DFT results

Formula, Symmetry, System, lab value, Theory, Result
wurtzite MnO, P63mc, transition: Néel, "MnO (fcc, Fm-3m): Curie-Weiss temperature -610 K", r²SCAN+U linear response, Curie-Weiss temperature from linear response -839 K
LiFeAs, Pnma, transition: Néel, -, PBE linear response, Curie-Weiss temperature from linear response -372 K
Fe2O3, "Pnnm, #58", transition: Néel, "Fe2O3 (hematite, R-3c): Curie-Weiss temperature -2000 K", PBE+U linear response, Curie-Weiss temperature from linear response -1265 K; spin-wave bandwidth (linear response) 124 meV; magnon velocity vm calculated by the linear-response method 42.4 km s⁻¹
RbV2HS2, P4/mmm, transition: Néel, -, r²SCAN linear response, Curie-Weiss temperature from linear response -1362 K; spin-wave bandwidth (linear response) 424 meV; magnon velocity vm calculated by the linear-response method 117.2 km s⁻¹
Ca2ReTcO6, "P21/c, #14", transition: Curie, -, r²SCAN linear response, Curie-Weiss temperature from linear response -807 K; spin-wave bandwidth (linear response) 215 meV
BaCuO2, "P4/mmm, #123", -, -, r²SCAN linear response, Curie-Weiss temperature from linear response -328 K
AgIr(PO4)2, "C2/m, #12", -, -, r²SCAN linear response, Curie-Weiss temperature from linear response -12 K
Mn2CrOsO6, "R3, #146", transition: Curie, -, r²SCAN linear response, Curie-Weiss temperature from linear response -536 K
Lu2Fe3Co, R-3m, transition: Curie, -, r²SCAN linear response, Curie-Weiss temperature from linear response 1758 K; spin-wave bandwidth (linear response) 1058 meV; linear-response spin-wave stiffness constant 775 meV Å²
Mn2Co5Sb, "P4/mmm, #123", transition: Curie, -, PBE linear response, Curie-Weiss temperature from linear response 1038 K; spin-wave bandwidth (linear response) 883 meV
VFe2, "I4/mmm, #139", transition: Curie, -, PBE linear response, Curie-Weiss temperature from linear response 927 K; spin-wave bandwidth (linear response) 789 meV
ThCo5, P6/mmm, transition: Curie, -, PBE linear response, Curie-Weiss temperature from linear response 1196 K; spin-wave bandwidth (linear response) 667 meV; linear-response spin-wave stiffness constant 544 meV Å²
CuFeO(PO4), "C2/c, #15", transition: Néel, -, r²SCAN linear response, Curie-Weiss temperature from linear response -318 K; spin-wave bandwidth (linear response) 144 meV; magnon velocity vm calculated by the linear-response method 25.7 km s⁻¹
rutile-type PdF2, P42/mnm, transition: Néel, -, r²SCAN linear response, Curie-Weiss temperature from linear response -413 K; spin-wave bandwidth (linear response) 124 meV; magnon velocity vm calculated by the linear-response method 47.6 km s⁻¹
Ag2ReCl6, "R-3, #148", transition: Néel, -, PBE linear response, Curie-Weiss temperature from linear response -202 K